Computed values

We ran DFT (PBEsol) on the band of the Si-O stretch of OH bonded to Si (mixed with the motion of the slab's own bonds; the lower in wavenumber of 2 such; one mode per cell) at the reacting site before the step O-HfCl3* + H2O → O-HfCl2(OH)* + HCl (earlier: HfCl4 binds at O-H and loses Cl as HCl) on Q³ α-cristobalite SiO2(101) surface (4.9 SiOH nm⁻²) (slab model with a cell area of 1.6 nm²) (remark: such values missed their lab check in r2SCAN+rVV10) and found that its harmonic frequency ω is 909 cm^-1.
When La on Hf's site next to interstitial H in HfO2 (space group Pca21) (charge -2, C1 symmetry, local vibrational mode: the 3rd highest of 3) is calculated with RPBE at r2SCAN's lattice, the harmonic frequency ω is 1199 cm^-1.
When the band of the scissor of NH2 bonded to Si (3 modes per cell) at the reacting site before the step N-H* + SiPh(OMe)3 → N-SiPh(OMe)2* + MeOH on β-Si3N4(0001) with 6.0 NH2/nm² and 6.0 NH/nm² (slab model with a cell area of 1.5 nm²) is calculated with r2SCAN+rVV10 (remark: such values missed their lab check in r2SCAN+rVV10), the intensity-weighted ⟨ν̃_harm⟩ is 1530 cm^-1 and the harmonic frequency with H replaced by D is 1148 cm^-1.
When the band of the Si-Cl stretch of Cl bonded to Si (one mode per cell) at the reacting site after the step MoO2Cl2 → MoO2Cl* + Cl* on clean (100) face of silicon with p(2×2)-ordered buckled dimers (slab model with a cell area of 1.2 nm²) is calculated with DFT (PBEsol) (remark: the product may have lower forms), the harmonic frequency ω is 523 cm^-1.
We ran r2SCAN+rVV10 on the band of the torsion of NH2 bonded to Al (mixed with the wag of NH2 bonded to Al; one mode per cell) at the reacting site after the step N-H* + N-Hf(NH2)3* → (N)2Hf(NH2)2* + NH3 (earlier: HfCl4 binds at N-H and loses Cl as HCl, then NH3 replaces the grafted group's Cl with NH2, releasing HCl (three times)) on AlN(10-10) passivated with one NH2 group on every outermost Al and one H atom on every outermost N (slab model with a cell area of 0.9 nm²) (remark: the product may have lower forms; less sure, as it couples to atoms that were held) and found that its harmonic frequency ω is 591 cm^-1.
When the band of the scissor of CH2 bonded to two Mo and O (one mode per cell) at the reacting site after the step OMe* → H2C=O* + H* (earlier: OMe is adsorbed alone) on adsorbate-free Mo(110) (slab model with a cell area of 1.1 nm²) is calculated with r2SCAN+rVV10 (remark: such values missed their lab check in r2SCAN+rVV10; the product may have lower forms), the harmonic frequency ω is 1409 cm^-1 and the harmonic frequency with H replaced by D is 1039 cm^-1.
When the Be_Ga–Sn_Ga complex in zinc-blende GaAs (space group F-43m, No. 216) (charge 0, Cs symmetry, local vibrational mode: the 2nd highest of 3) is calculated with HSE06 at r2SCAN's lattice, the harmonic wavenumber for a supercell of 64 lattice sites with single-k-point sampling is 496 cm^-1.
We ran DFT (PBEsol) on the band of the umbrella of CH3 bonded to N (mixed with the antisymmetric deformation of CH3 bonded to N; 6 modes per cell) at the reacting site after the step Ge-H* + Hf(NMe2)4 → Ge-Hf(NMe2)3* + HNMe2 on H-passivated Ge(111) surface with one H bonded to each top-layer Ge (slab model with a cell area of 1.2 nm²) (remark: the product may have lower forms) and found that its intensity-weighted ⟨ν̃_harm⟩ is 1380 cm^-1.
We ran r2SCAN+rVV10 on the band of the rock of CH3 bonded to C (mixed with the C-C stretch of CH3 bonded to C; the 3rd highest in wavenumber of 3 such; 2 modes per cell) at the reacting site before the step O-H* + O-SiH2(NHtBu)* → (O)2SiH2* + tBuNH2 (earlier: SiH2(NHtBu)2 binds at O-H and loses NHtBu as tBuNH2) on amorphous InGaZnO4 with 6.9 OH per nm² (1.2 nm² cell) (remark: such values missed their lab check in r2SCAN+rVV10; one small patch, and a learned potential made the glass) and found that its intensity-weighted ⟨ν̃_harm⟩ is 940 cm^-1 and its harmonic frequency with H replaced by D is 753 cm^-1.